DFT results

DFT (r2SCAN) predicts that a neutral Ir vacancy in Ir4Ni5 in I4/mmm (27-atom cell, Ni-rich) has a formation energy of 2.06 eV.
DFT (LDA) predicts that the (100) surface of Sr2FeMoO6 in I4/m (8.3 Å film) (remark: doubtful) has a net magnetic moment of 0.40 μB/atom.
hybrid DFT (HSE06) gives a (110) film of Zr2TiCu (about 11 Å thick) a computed band gap of 0.00 eV.
DFT (r2SCAN) predicts that Hf5ZrFe8In2 in C2/m, no. 12 has a density of 11.45 g/cm³, a mean distance to the nearest neighbour of 2.648 Å, a lattice constant a of 14.58 Å, a lattice constant b of 4.399 Å, a lattice constant c of 7.623 Å and a β of the conventional cell of 100.0 °.
DFT (PBEsol) gives Y6Al2N in Fm-3m, no. 225 a density of states within about 0.4 eV of the Fermi level of 0.725 states/eV per atom.
DFT (PBEsol) gives a neutral O vacancy (2-fold site) in RbNaTa2O6 in P4/mmm, no. 123 (periodic cell with 30 atoms) (remark: doubtful: the moment doesn't fit the electron count, so bands are partly filled on this k-mesh) a net spin moment of the cell of 0.670 μB and a largest spin moment on one atom of 0.036 μB.
DFT (r2SCAN) gives La2Ir2Pt2P3(100) surface in I-4m2, no. 119 (t_film = 6.1 Å) a work function of 3.99 eV.
MACE-MPA-0 (machine-learned potential) predicts that Cr3GaC in Cmcm, no. 63 has a shear modulus (Hill average) of 82.77 GPa, a Young's modulus (Hill average) of 213.4 GPa, a Poisson's ratio (Hill average) of 0.289, a longitudinal speed of sound in a polycrystal of 6.299 km/s, a transverse speed of sound in a polycrystal of 3.431 km/s and an elastic Debye temperature of 508.9 K.
r2SCAN+rVV10 gives a P substitutional on S (site 2 of 3) in TiMn2S6 in P-3m1, no. 164 (1-in-24 replacement) a substitution energy of 1.67 eV.
vdW-DF2 predicts that neutral Mg on the Sn site (site 3 of 4) in a sheet of MgSn4ZnO6 (periodic cell with 36 atoms) (remark: doubtful) has an electron affinity of 3.14 eV.
rev-vdW-DF2 predicts that a Nb substitutional on Ta in a sheet of tantalum carbosulfide (Ta2CS2) (1-in-14 replacement) has a work function of 5.57 eV.
optB88-vdW gives a (100) film of Na4InBr5 (about 14 Å thick ({310} on the underlying cubic axes), with K for the outermost Na) an electron affinity of 1.71 eV.